Computed values

K1 Pt4 Th1 (F$\bar{4}$3m, cubic), face: (1 0 0)
functional: DFT-r2SCAN
remark: with most of the surface rearranged
{100} Wulff area fraction: 58 %

Al1 Sc12 Se16 (I$\bar{4}$3m, cubic), face: (1 0 0)
functional: DFT-r2SCAN
{100} Wulff area fraction: 100 %